When Mg3(SO4)2(OH)2 [P4_32_12, no. 96] is calculated with r2SCAN, the phonon MFP at 50% of cumulative κL at 300 K from the Boltzmann transport equation with r2SCAN is 17.0 nm and the relative weight of four-phonon processes in the scattering of heat-conducting phonons at 300 K (r2SCAN Boltzmann transport) is 32.5 %.
When SrCa2PbTe4 [P4/mmm, no. 123] is calculated with HSE06, the computed smallest direct gap is 1.71 eV.